Q: What does optB86b-vdW on r²SCAN geometries give for Na(i) diffusion in Ta2AlC (P63/mmc) (remark: not checked against measurements)?
A: The migration barrier (within the (001) plane) is 0.19 eV, the upper bound on the migration barrier (in all three dimensions) is 8.28 eV and the solution energy at the highest saddle (against bulk Na) is 4.82 eV.

Q: What does rev-vdW-DF2 give for chlorine adatom on Si-terminated MoSi2(112) (tetragonal) bearing 1.8 preadsorbed C6H6 groups per square nanometre (supercell area of 1.65 nm²) (remark: this method missed its lab check on clean surfaces; an adsorbed state may be short-lived)?
A: The adsorption energy (negative if bound) is -3.70 eV.